{"compound": "gas-phase ion-pair formation e⁻ + Zr(tBu)Cl3 → ZrCl3⁻ + tBu⁺ + e⁻", "method": "B2GP-PLYP-D3(BJ)//ωB97X-D3(BJ)", "remark": "not checked against measurements; a ground state's spin is unsure; spin-contaminated", "thermodynamic threshold (T = 0 K) [eV]": 8.16}
{"compound": "HfO₂ on the In-terminated InP(001) surface", "system": "Hf atom (bonded to 7 O at 2.05 to 2.23 Å; 1.8 Å into the amorphous HfO2 from the interface) in a stack", "method": "PBEsol ΔSCF on HSE06 geometries", "remark": "atoms' shifts narrowly missed their lab check; one small model of the interface; the frozen core made Hf's shifts 21% too large in test molecules", "Hf 4f chemical shift from the average binding energy in the bulk-like region of the amorphous HfO₂ [eV]": -0.26, "Hf 4f XPS shift (initial-state part, referenced to the average peak position inside the amorphous HfO₂ film) [eV]": -0.17, "electronic relaxation contribution to the Hf 4f BE shift from the average over interior hafnium atoms of the amorphous HfO₂ [eV]": -0.09}
{"compound": "gaseous GeMe2⁻", "system": "doublet, anion of: dimethylgermanium", "method": "ωB97X-D3(BJ)", "distance from central Ge to ligand C [Å]": 2.053, "C-Ge-C bond angle [°]": 93}
{"compound": "H atom elimination from CH₃CF₃ upon gas-phase electron capture to leave the CF₃CH₂⁻ anion", "system": "parent molecule: 1,1,1-trifluoroethane", "method": "CCSD(T)//ωB97X-D3(BJ)", "remark": "not checked against measurements", "thermodynamic threshold (T = 0 K) [eV]": 3.08}
{"compound": "amorphous InGaZnO4 (cooled at 3 K/ps)", "system": "O atom (bonded to 1 In, 1 Ga and 1 Zn; 3.08 Å from the defect) at an O vacancy holding one H (charge -1; as H on metal; the missing O was bonded to 1 In, 1 Ga and 2 Zn; nearest metals Ga at 1.2 Å, Ga at 1.7 Å, Ga at 2.8 Å, Zn at 3.0 Å and In at 3.3 Å)", "method": "LAK on r2SCAN geometries", "remark": "such values missed their lab check; a learned potential made the glass; it may ionize in a larger cell; metals trap two of the electrons, and in HSE06 such forms are almost never as stable as charge +1", "¹⁷O quadrupolar coupling constant C_Q [MHz]": 4.95}
{"compound": "NiAl", "space_group": "Pm3̄m", "system": "titanium incorporated on the aluminum sublattice (Ti(Al)), rich limits from the elemental reference phases or the onset of spontaneous vacancy formation, neglecting secondary compound phases", "method": "RPBE on r2SCAN geometries", "remark": "not checked against measurements", "Ti impurity formation energy in the Ni-rich limit, referenced to bulk Ti [eV]": -0.90, "Ti impurity formation energy in the Al-rich limit, referenced to bulk Ti [eV]": 0.14}
{"compound": "Al-terminated RuAl(100) surface with one Al atom at 5.8 Å depth replaced by Ge", "method": "RPBE on rescaled rev-vdW-DF2 geometries", "remark": "the same calculation in rev-vdW-DF2 missed its lab check on pure metals", "substitution energy of Ge for Al relative to bulk Ge and bulk Al [eV]": 0.56}
{"compound": "gaseous FeH(CO)", "system": "name: carbonylhydridoiron", "method": "ωB97X-D3(BJ)", "ZPE [eV]": 0.361, "lowest normal-mode frequency (harmonic) [cm-1]": 245, "highest harmonic vibrational frequency [cm-1]": 2113}
{"compound": "low-cristobalite SiO₂(101) carrying 4.9 single silanol (≡Si–OH) sites per nm²", "system": "etch step (*O)3Si(CF3) + HF(g) → (*O)3SiF + CHF3(g) (HF replacing CF3), 1.63 nm² surface cell", "method": "transition-state theory on rev-vdW-DF2//r2SCAN+rVV10", "remark": "r2SCAN+rVV10 missed its lab check on barriers", "log₁₀ of the barrier-crossing rate (s⁻¹ per free site) from the gas phase at 25 °C and 1 Torr": -26.1, "log₁₀ of the barrier-crossing rate (s⁻¹ per free site) from the gas phase at 250 °C and 1 Torr": -13.7, "log₁₀ of the barrier-crossing rate (s⁻¹ per free site) from the gas phase at 600 °C and 1 Torr": -7.0, "decadic logarithm of the barrier-crossing rate constant in s⁻¹ from the adsorbed state at 25 °C": -25.2, "decadic logarithm of the barrier-crossing rate constant in s⁻¹ from the adsorbed state at 250 °C": -8.7, "decadic logarithm of the barrier-crossing rate constant in s⁻¹ from the adsorbed state at 600 °C": 0.1}
{"compound": "wurtzite GaN with Mg on 8.33% of the cation sites and Zr on 8.33% of the cation sites", "system": "stress-free, one quasi-random Ga40Mg4Zr4N48 cell", "method": "r²SCAN", "remark": "not checked against measurements", "electromechanical coupling coefficient k_t² [%]": 3.8}
{"compound": "Rh(CH₂CHCH₂)₃/Rh(111) adsorption system", "method": "detailed balance with unit sticking on r2SCAN+rVV10//rev-vdW-DF2", "remark": "the same calculation in rev-vdW-DF2 missed its lab check on binding energies; the slab's lower magnetic state isn't used", "log10 of the thermal desorption rate constant k_des in s⁻¹ at 200 °C": 0.4, "log10 of the thermal desorption rate constant k_des in s⁻¹ at 300 °C": 3.3, "log10 of the thermal desorption rate constant k_des in s⁻¹ at 400 °C": 5.3}
{"compound": "H2S adsorbed on Cu(100), with half a layer of Cl in fourfold hollows (c(2×2))", "system": "molecularly adsorbed at 0.99 per nm²", "method": "r2SCAN+rVV10", "substrate deformation energy E_def,sub [eV]": 0.00, "deformation energy of the adsorbate [eV]": 0.00, "interaction energy between the deformed adsorbate and the deformed surface [eV]": -0.17, "Ec^nl contribution to E_ads [eV]": -0.11, "change in zero-point energy upon adsorption [eV]": 0.02, "maximum harmonic frequency of the adsorbate [cm-1]": 2709}
{"compound": "CH₃C(CH₂)NCH/CoSi₂(111) (Si-terminated)", "method": "optB88-vdW//rev-vdW-DF2", "remark": "the same calculation in rev-vdW-DF2 missed its lab check", "formation energy relative to CH₄(g), NH₃(g) and H₂(g) [eV]": 4.17}
{"compound": "T-phase (P42/nmc) Hf₀.₅Zr₀.₅O₂ (101) film with 3 layers of metal ions and vacuum on both sides", "system": "hkl relative to a 3.6 Å × 3.6 Å × 5.2 Å cell, alternating Hf and Zr cation planes, unpassivated", "method": "PBEsol on r2SCAN+rVV10 geometries", "remark": "not checked against measurements", "bulk energy difference ΔE, parent phase minus monoclinic (P21/c) phase [meV per cation]": 106.6}
{"compound": "gaseous Ti(CH2Ph)(NMe2)3", "method": "PBE0-D3(BJ)", "Ti-C bond distance, center to ligand [Å]": 2.139, "Ti-N bond distance, center to ligand [Å]": 1.885, "intrinsic atomic orbital charge on the central Ti [e]": 1.31, "net atomic charge of the central titanium atom by Bader partitioning [e]": 2.05}
{"compound": "LiNbO₃", "space_group": "R3c", "system": "LiNbO₃-type, uniaxial tension along [101̄0], other stress components relaxed", "method": "r²SCAN", "strain energy at 1% tensile strain [meV/atom]": 0.5, "strain energy at 2.5% tensile strain [meV/atom]": 3.2, "strain energy at 5% tensile strain [meV/atom]": 12.2, "strain energy at 7.5% tensile strain [meV/atom]": 25.6, "strain energy at 8.8% tensile strain [meV/atom]": 33.5, "strain energy at 10% tensile strain [meV/atom]": 41.6}
{"compound": "amorphous In-Ga-Zn oxide (In:Ga:Zn = 2:2:1)", "system": "O atom (bonded to 2 In and 1 Ga; 3.69 Å from the defect) at interstitial H (charge -1; as a hydroxyl; nearest metals Ga at 2.4 Å, Zn at 2.6 Å, Zn at 2.6 Å, In at 2.8 Å and Ga at 2.9 Å)", "method": "HSE06 on r2SCAN geometries", "remark": "such values missed their lab check; a learned potential made the glass; it may ionize in a larger cell; metals trap two of the electrons, and in HSE06 such forms are almost never as stable as charge +1", "¹⁷O quadrupolar coupling constant C_Q [MHz]": -3.46}
{"compound": "Mo (110), bare", "system": "reaction C6H5* + H2 → C6H6 + H* at a full inhibitor layer of benzenethiol (bound by PhSH → C6H5* + S* + ½ H2; 2.0 per nm²), 1.54 nm² supercell", "method": "RPBE//r2SCAN+rVV10", "remark": "r2SCAN+rVV10 missed its lab check on layers' densities and losses", "final-state energy with products adsorbed, relative to reactants at infinite separation [eV]": -1.46, "reaction energy between isolated reactants and isolated products [eV]": -1.15, "desorption energy E_des of the gas-phase product [eV]": 0.31}
{"compound": "H-covered Ru(0001) (θ = 1 ML, fcc sites)", "system": "N atom (in C6H18N3Sn; bonded to 2 C and Sn, and to Ru of the surface) of reacted Sn(NMe2)4 (split into C6H18N3Sn (on Ru) and C2H7N (with H from the slab, with no bond to the surface)), at a coverage of 0.99/nm²", "method": "PBEsol ΔSCF on r2SCAN+rVV10 geometries", "remark": "its lab check passed, but had no case like this; other products may be lower", "BE(N 1s) relative to the Fermi edge with single-line experimental calibration [eV]": 397.79}
{"compound": "alpha-Al₂O₃", "space_group": "R3̄c", "system": "carbon incorporated on the oxygen sublattice (C(O)), charge -2, C1 symmetry, local vibrational mode: the highest of 2", "method": "r²SCAN", "remark": "its lab check passed, but had no case like this", "vibrational frequency in the harmonic approximation [cm-1]": 1016, "harmonic LVM frequency (defect carbon as ¹³C instead of ¹²C) [cm-1]": 984}
{"compound": "P21/c Hf₀.₅Zr₀.₅O₂ with 25% of the cations replaced by Ge", "system": "fully relaxed, single Hf₁₂Zr₁₂Ge₈O₆₄ SQS", "method": "GGA-PBEsol", "remark": "not checked against measurements; the monoclinic phase is strongly distorted", "shortest pseudocubic lattice parameter [Å]": 5.016, "intermediate axis length of the pseudocubic unit cell [Å]": 5.024, "longest edge of the pseudocubic cell [Å]": 5.348}
{"compound": "solid Nb(C8H9S)5 (C8H9S has SMILES Cc1cccc(C)c1[S-])", "system": "molecular solid, P1̄, 2 f.u. per primitive cell", "method": "r2SCAN+rVV10//rev-vdW-DF2", "remark": "the same calculation in rev-vdW-DF2 missed its lab check on differences between like compounds", "static-lattice sublimation energy [kJ/mol]": 226.5, "approximate solid-to-gas enthalpy change at 298 K (static energy change − 2RT) [kJ/mol]": 221.5}
{"compound": "the reaction cyclo[CH2CH2CHCHCH]* → CpH* + H* on Ni/Si-terminated NiSi(010) (axes b < a < c)", "method": "harmonic transition-state theory on r2SCAN+rVV10//rev-vdW-DF2", "remark": "the same calculation in rev-vdW-DF2 missed its lab check on barriers", "log10 of the forward rate coefficient in s⁻¹ at 200 °C": 10.6, "log10 of the forward rate coefficient in s⁻¹ at 300 °C": 11.1, "log10 of the forward rate coefficient in s⁻¹ at 400 °C": 11.4, "log10 of the reverse rate coefficient in s⁻¹ per surface site at 300 °C, for unit coverages of the reacting species": 5.7}
{"compound": "chlorinated m-HfO₂(1̄11) with 9.2 Cl/nm²", "system": "reaction HfI2* + 2 Cl* → Hf vacancy + HfCl2I2(g) at a top Hf atom (originally bonded to 4 O and 3 Cl), 1.31 nm² surface cell", "method": "ωB97M-V//r2SCAN+rVV10", "remark": "not checked against measurements; includes the strain of a crowded layer; may include a rearrangement of the surface", "E_des(etch product) [eV]": 1.72}